Simulation summary

tantalum tin sulfide (TaSnS4), 2D form; DFT (PBEsol); mean density of states in a window of roughly ±0.4 eV centred on E_F: 0.323 states/eV per atom
cubic dititanium carbide, neutral oxygen in an interstitial position, 24-atom cell; r2SCAN meta-GGA; mean density of states in a window of roughly ±0.4 eV centred on E_F: 0.477 states/eV per atom